{"compound": "As2SO2", "space_group": "P1", "system": "P1 order with 56% unlike pairs", "method": "SevenNet-l3i5+D3(BJ) (machine-learned potential)", "formation energy per atom [eV/atom]": -0.82}
{"compound": "V4SnC2Se", "space_group": "#187", "method": "SevenNet-0 (machine-learned potential)", "formation energy per atom [eV/atom]": -0.48}
{"compound": "Y3CuSnSe7", "space_group": "P63", "method": "r²SCAN", "formation energy per atom [eV/atom]": -1.50}
{"compound": "Ca2CoPdZn", "space_group": "#44", "method": "vdW-DF2", "remark": "doubtful: it includes the strain energy of another functional's geometry", "formation energy per atom [eV/atom]": -0.43}
{"compound": "TiRhCoCd", "space_group": "#216", "method": "HSE", "remark": "doubtful: it includes the strain energy of another functional's geometry", "formation energy per atom [eV/atom]": -0.24}
{"compound": "Ag2HgPbS2Te2", "space_group": "#39", "method": "r²SCAN", "formation energy per atom [eV/atom]": -0.14}
{"compound": "CdSnAs2", "space_group": "#40", "method": "GAM", "formation energy per atom [eV/atom]": -0.04, "measured": "CdSnAs2 (I-42d): formation enthalpy = -60.7 kJ/mol"}
{"compound": "InRhF6", "space_group": "#148", "method": "GGA-PBEsol", "formation energy per atom [eV/atom]": -1.99}
{"compound": "Ba2AgB2Se6", "space_group": "#12", "method": "HSE", "remark": "doubtful: it includes the strain energy of another functional's geometry", "formation energy per atom [eV/atom]": -0.93}
{"compound": "WReO6", "system": "2D sheet", "method": "r²SCAN", "formation energy per atom [eV/atom]": -1.85}
{"compound": "HfGaB4", "space_group": "Immm", "method": "GGA-PBEsol", "formation energy per atom [eV/atom]": -0.29}
{"compound": "SrAg3Al2", "space_group": "#191", "method": "r2SCAN+SOC", "formation energy per atom [eV/atom]": -0.23}
{"compound": "Y5Cu4Ga", "space_group": "P4/mmm", "method": "r²SCAN", "formation energy per atom [eV/atom]": -0.33}
{"compound": "InAl3P3N", "space_group": "Pmm2", "method": "GGA-PBEsol", "formation energy per atom [eV/atom]": -0.50}
{"compound": "VPt2S2Se4", "space_group": "#156", "system": "in the ferromagnetic phase", "method": "rev-vdW-DF2", "formation energy per atom [eV/atom]": -0.49}
{"compound": "BAlPSb", "space_group": "#24", "method": "r²SCAN", "formation energy per atom [eV/atom]": -0.01}
{"compound": "Zn2CdSe3", "space_group": "#36", "method": "LAK", "remark": "doubtful: it includes the strain energy of another functional's geometry", "formation energy per atom [eV/atom]": -0.87}
{"compound": "Ti3Te4", "space_group": "#12", "method": "BEEF-vdW", "remark": "doubtful: it includes the strain energy of another functional's geometry", "formation energy per atom [eV/atom]": -0.65}
{"compound": "Ti5MoCo4", "space_group": "#123", "method": "r²SCAN", "formation energy per atom [eV/atom]": -0.25}
{"compound": "In6Al2N3As5", "space_group": "#160", "method": "GGA-PBEsol", "formation energy per atom [eV/atom]": -0.03}
{"compound": "TaCo4Al5", "space_group": "#123", "method": "PET-OMat-S (machine-learned potential)", "formation energy per atom [eV/atom]": -0.53}
{"compound": "Co4AgSn5", "space_group": "#123", "method": "PET-OMat-S (machine-learned potential)", "formation energy per atom [eV/atom]": 0.13}
{"compound": "ScRuAl5", "space_group": "#123", "method": "vdW-DF2", "formation energy per atom [eV/atom]": -0.55}
{"compound": "Hf2Zr2TiO10", "space_group": "#160", "method": "MACE-MPA-0 (machine-learned potential)", "formation energy per atom [eV/atom]": -3.42}
{"compound": "Ta5Nb4", "space_group": "#69", "method": "HSE", "formation energy per atom [eV/atom]": -0.01}
{"compound": "MnRh2Ga4", "space_group": "#123", "method": "DFT-LDA", "remark": "doubtful: it includes the strain energy of another functional's geometry", "formation energy per atom [eV/atom]": -0.42}
{"compound": "InGaAlSb3", "space_group": "#107", "method": "PET-MAD-S 1.6 (machine-learned potential)", "formation energy per atom [eV/atom]": -0.01}
{"compound": "CsNaZn3O4", "space_group": "Cm", "method": "GGA-PBEsol", "formation energy per atom [eV/atom]": -1.42}
{"compound": "Mg2Cd2S3Se", "space_group": "#5", "method": "WC", "remark": "doubtful: it includes the strain energy of another functional's geometry", "formation energy per atom [eV/atom]": -1.02}
{"compound": "Ca2PdZn2", "space_group": "#71", "method": "HSE", "remark": "doubtful: it includes the strain energy of another functional's geometry", "formation energy per atom [eV/atom]": -0.46}
{"compound": "Co4MnVS8", "space_group": "#160", "method": "PET-OMat-S (machine-learned potential)", "formation energy per atom [eV/atom]": -0.51}
{"compound": "Sc2In3YSb6", "space_group": "#156", "method": "DFT-LDA", "formation energy per atom [eV/atom]": -0.44}